## TiSn2Pt2Se10 [C2/m], sheet, 2L
HISS results
valence band maximum below the vacuum level: 6.33 eV

## (010) Al2O3 surface [C2/c], film thickness 8.6 Å
DFT-r2SCAN results
valence band maximum below the vacuum level: 7.32 eV

## (11-20) KScS2 surface [R-3m], film thickness 5.7 Å
DFT-PBEsol results
valence band maximum below the vacuum level: 4.38 eV

## (001) NaCuF3 surface [Pnma], film thickness 8.1 Å
r²SCAN+D4 results
valence band maximum below the vacuum level: 6.60 eV

## AgBi3O4Br2 [Amm2], (110) surface, 3.9 Å film
DFT-r2SCAN results
valence band maximum below the vacuum level: 6.28 eV

## (11-20) Th2N2S surface [P-3m1], film thickness 4.0 Å
DFT-r2SCAN results
valence band maximum below the vacuum level: 3.98 eV

## (100) SrSeO3 surface [Pnma], film thickness 12.5 Å
DFT-HSE06 results
valence band maximum below the vacuum level: 6.45 eV

## (11-20) RbMgIrCl6 surface [P312], film thickness 6.3 Å
DFT-r2SCAN results
valence band maximum below the vacuum level: 6.56 eV

## (001) SrMgGe surface [Pnma], film thickness 4.2 Å
HISS results
valence band maximum below the vacuum level: 2.49 eV

## (110) Cs2MnCl6 surface [Fm-3m], film thickness 10.7 Å
DFT-PBEsol results
valence band maximum below the vacuum level: 6.73 eV

## (11-20) ordered In0.25Al0.75N surface [R3m], film thickness 8.0 Å
DFT-HSE06 results
valence band maximum below the vacuum level: 5.83 eV

## Sb4STe5, neutral Te vacancy (site 5 of 5) in a sheet, 20-atom cell
DFT-HSE06 results
remark: doubtful
valence band maximum below the vacuum level: 4.81 eV

## (11-20) Ga4BAs4Sb surface [R3m], film thickness 5.9 Å
DFT-r2SCAN results
valence band maximum below the vacuum level: 4.91 eV

## (001) VGe2O6 surface [C2/c], film thickness 7.8 Å
DFT-PBEsol results
valence band maximum below the vacuum level: 6.92 eV

## (110) MgBeSe2 surface [I-42d], film thickness 4.0 Å
DFT-PBEsol results
valence band maximum below the vacuum level: 6.25 eV

## (11-20) KNaPH surface [P3m1], film thickness 12.4 Å
DFT-HSE06 results
valence band maximum below the vacuum level: 3.02 eV

## MgHgZnTe3 [Cm], (010) surface, 4.5 Å film
DFT-r2SCAN results
valence band maximum below the vacuum level: 5.67 eV

## (11-20) BaGaSnH surface [P3m1], film thickness 6.8 Å
DFT-r2SCAN results
valence band maximum below the vacuum level: 3.79 eV

## Ga2Al2NP3 [Cm], (010) surface, 7.3 Å film
HISS results
valence band maximum below the vacuum level: 6.31 eV

## TiP2S6 [R3], sheet, 1L nanosheet
DFT (LDA) results
valence band maximum below the vacuum level: 6.36 eV

## Sr2BeP2 [Cmc21], (100) surface, 7.9 Å film
DFT-r2SCAN results
valence band maximum below the vacuum level: 3.96 eV

## (100) Rb2PdP2 surface [Cmcm], film thickness 6.5 Å
vdW-DF-C09 results
valence band maximum below the vacuum level: 1.01 eV

## (11-20) ilmenite-type ZnSiO3 surface, film thickness 7.1 Å
r²SCAN+D3(BJ)-ATM results
valence band maximum below the vacuum level: 7.26 eV

## (11-20) CdZn2S2Se surface [R3m], film thickness 9.8 Å
DFT (LDA) results
valence band maximum below the vacuum level: 5.94 eV

## (100) ScTe4 surface [P4/mcc], film thickness 12.6 Å
OFR2 results
valence band maximum below the vacuum level: 5.15 eV

## ordered PtS0.75Se1.25, Bi_Pt (site 4 of 4) in a sheet, doped with 8.33% bismuth
DFT-PBEsol results
remark: doubtful
valence band maximum below the vacuum level: 4.94 eV

## BaMgAsH [P3m1], (11-20) surface, 9.0 Å film
TASK results
valence band maximum below the vacuum level: 4.07 eV

## PbTe2 [Pnnm], (001) surface, 9.5 Å film
rev-vdW-DF2 results
valence band maximum below the vacuum level: 4.54 eV

## gamma-PdCl2, sheet, 2L
rev-vdW-DF2 results
valence band maximum below the vacuum level: 6.44 eV

## KAsF6 [R-3m], (11-20) surface, 3.7 Å film
HISS results
valence band maximum below the vacuum level: 12.02 eV

## MgCd2STe2 [Cm], (010) surface, 11.0 Å film
HISS+SOC results
valence band maximum below the vacuum level: 6.28 eV

## (010) Cs2NH5 surface [Cm], film thickness 6.6 Å
DFT-PBEsol results
valence band maximum below the vacuum level: 3.38 eV